crystal; space group; system; expt.; method; remark; result
tetragonal AgGaS2; -; (110) plane strained biaxially by -1.6%; unstrained AgGaS2 (I-42d): band gap 2.76 eV (298 K); RS-DDH; -; calculated smallest direct gap 2.243 eV
InAl2GaAs2Sb2; Cm; -; -; DFT (PBEsol); -; volume 27 A^3/atom
NpF3; P63/mmc; -; -; DFT (PBEsol); -; formation enthalpy -3.3 eV/atom
LiSeAsS; Cm; +1% biaxial strain in (100), no Poisson relaxation; -; HSE06 hybrid DFT; -; "energy at which optical absorption first reaches 10 per micrometre 1.010 eV; 589 nm reflectivity 40.45 %; 589 nm refractive index 3.431; extinction coefficient k at 589 nm 1.848; 193 nm refractive index 2.366; extinction coefficient k at 193 nm 1.444"
CrBr2; Cmc21; -; -; rVV10; not the ground state; volume 27 A^3/atom
RaPtCl6; R-3m; -; -; LAK; -; "energy at which optical absorption first reaches 10 per micrometre 2.925 eV; 589 nm reflectivity 15.16 %; 589 nm refractive index 2.276; extinction coefficient k at 589 nm 0.001; 193 nm refractive index 1.355; extinction coefficient k at 193 nm 0.546"
ZrTiV3Ni; R3m; -; -; PET-OMat-S (machine-learned potential); -; "arithmetic mean of the Voigt and Reuss shear moduli 44.45 GPa; Young's modulus E in the Hill approximation 120.8 GPa; single-crystal elastic constant C11 189.8 GPa; single-crystal elastic constant C12 106.7 GPa; single-crystal elastic constant C13 121.1 GPa; single-crystal elastic constant C33 216.4 GPa"
K2NaSmCl6; Fm-3m; -; -; r2SCAN meta-GGA; -; magnetization M 0.5 μB per atom
Co3Ni5; P4/mmm; -; -; DFT (PBEsol); -; "polycrystalline longitudinal elastic wave velocity vl 6.507 km s⁻¹; transverse elastic wave velocity in the polycrystal 3.595 km s⁻¹; θD from the mean sound velocity 546.5 K"
FeBiO; R-3m; -; -; HSE06 hybrid DFT; -; maximum local spin moment 3.868 μ_B
HfPt2Se5Te; P3m1; -; -; MS-B86bl; -; calculated Eg 0.0 eV
Sc3Hf2N4; R-3m; -; -; N12; -; formation enthalpy -1.6 eV/atom